Simulation summary

Calculations on Ba2CuIrN2 (space group Pmmm) with r2SCAN yield a net magnetic moment μ of 0.00 μ_B/atom. With r²SCAN+rVV10, we obtain for LuTe$_3$ (space group Cmcm, orthorhombic) a solar-weighted absorptance of a planar surface of 42 %, a quasi-static Q$_{LSPR}$ (−ε$_1$/ε$_2$) at 633 nm of 1.38, a R at 633 nm of 65 %, a visible light transmittance of a film 10 nm thick of 74 % and a variation of reflectance R with polarisation at 633 nm of 59 points. With r²SCAN+rVV10, we obtain for BiSbSeS$_2$ (space group R3m, rhombohedral) a volume of 26.2 Å3/atom. Calculations on Y$_2$SiCl$_2$ (space group P6$_3$mc, hexagonal) (temperature: 600, bands: hse06, doping: 20) with r²SCAN's bands fitted to HSE06's (with spin-orbit coupling) yield a HSE06+SOC band gap of the bands used (negative for band overlap) of 0.35 eV. Calculations on CaWP$_2$ (space group P6$_3$/mmc, hexagonal) with r²SCAN+rVV10 yield a volume of 18.0 Å3/atom. Calculations on CaPbSn (space group R3m, rhombohedral) with PBEsol, Reuss's bound at 300 K yield a Reuss lower bound on the bulk modulus at T = 300 K from GGA-PBEsol of 34 GPa. With r²SCAN with spin-orbit coupling, we obtain for InTe (space group R3m, rhombohedral) a uniaxial spin fraction at the CB edge (r2SCAN) of 100 %, a r2SCAN spin splitting at the conduction band minimum of 26 meV, a uniaxial share of the spin texture around the valence band maximum, calculated with r2SCAN of 50 %, a VBM spin splitting (r2SCAN) of 3 meV and a Rashba parameter at the conduction band minimum (r2SCAN) of 0.68 eV Å. With r²SCAN+rVV10, averaged at 300 K, we obtain for cubic Cs$_2$CuSbCl$_6$ a mean hole effective mass m$_h$* of 0.46 mₑ. Calculations on Au$_4$HgTl$_2$ (space group R$\bar{3}$m, rhombohedral) with r2SCAN yield an E$_f$ of -0.01 eV atom⁻¹. With r2SCAN, we obtain for ZrB (space group Cmcm, orthorhombic) (remark: the magnetic order is undecided) a net magnetic moment μ of 0.12 μ_B/atom. With HSE06, we obtain for Ba$_3$(BO$_3$)(PO$_4$) (space group P6$_3$mc, hexagonal) a calculated band-gap energy of 5.00 eV. With r2SCAN, we obtain for Hf$_2$CuH$_3$ (space group P4/nmm, tetragonal) a theoretical density of 11.49 g/cc, a formation energy ΔE$_{cp}$ relative to the most competing phases of 23 meV/atom, a crystal binding energy relative to isolated atoms of 4.36 eV atom⁻¹ and an electronic density of states at the Fermi level N(E$_F$) of 0.28 per eV per atom. Calculations on CsRbCd$_2$F$_6$ (space group P4/mmm, tetragonal) with r²SCAN+rVV10 yield a volume of 17.3 Å3/atom. Calculations on NaLi2F3 (space group P-62m) with r²SCAN+rVV10 (remark: without LO-TO splitting) yield a top zone-centre optical mode of 634 cm⁻¹. Calculations on Zn$_7$Se$_5$Br$_4$ (space group I$\bar{4}$m2, tetragonal) with r²SCAN+rVV10 yield an E$_f$ of -0.89 eV atom⁻¹. Calculations on ThSbTe (space group P4/nmm, tetragonal) (pair: Sb Te) with PET-MAD, in a cluster expansion on structures that the potential relaxed and DFT didn't (remark: or higher) yield an onset temperature of the fully disordered phase (ML-potential cluster expansion) of 4000 K. Calculations on AgGaSiSe$_4$ (space group I$\bar{4}$, tetragonal) with r²SCAN+rVV10 yield a net magnetic moment μ of 0.00 μ_B/atom. Calculations on (NH$_4$)$_3$Si$_4$H$_8$Cl$_3$ (space group P2, monoclinic) with r²SCAN+rVV10 yield a net magnetic moment μ of 0.00 μ_B/atom. Calculations on NaCo₂P₂ (space group I4/mmm, #139) with r2SCAN yield a net magnetic moment μ of 0.00 μ_B/atom. With r2SCAN, we obtain for MgHg2 (space group Fddd) a net magnetic moment μ of 0.00 μ_B/atom. Calculations on Zr$_4$GaC$_3$ (space group R$\bar{3}$m, rhombohedral) with r2SCAN yield a net magnetic moment μ of 0.00 μ_B/atom. Calculations on Tl$_3$Cu$_3$Ta$_2$S$_8$ (space group C2, monoclinic) with r2SCAN yield a calculated band-gap energy of 2.06 eV. With r2SCAN, we obtain for Sb$_5$Te$_4$ (space group C2/m, monoclinic) (spin-unpolarized) a volume of 33.9 Å3/atom. With r2SCAN, we obtain for Ca$_5$Ga$_6$As$_2$ (space group R$\bar{3}$m, rhombohedral) a theoretical density of 4.35 g/cc, a formation energy ΔE$_{cp}$ relative to the most competing phases of -9 meV/atom, a crystal binding energy relative to isolated atoms of 3.40 eV atom⁻¹ and an electronic density of states at the Fermi level N(E$_F$) of 0.07 per eV per atom.